First-principles data

| compound | symmetry | system | method | remark | result |
|---|---|---|---|---|---|
| hexagonal YTeF | No. 194 | uniaxial strain ε = +3.6% along [11-20] | DFT-r2SCAN | - | mean atomic volume 25 A^3/atom |
| HgCdSeTe | Pmn21 | on the lattice of HgZnSeTe | DFT-HSE06 | - | theoretical minimum direct band gap 0.721 eV |
| tetragonal ordered Cd0.2Hg0.8Te | No. 82 | - | vdW-DF2 | - | min. optical phonon freq. at Γ (imag. as negative) 14.50 cm^-1 |
| scheelite-type MoCaO4 | No. 88 | - | DFT-PBEsol | doubtful | hole effective mass m_h* harmonically averaged over directions 2.087 m0 |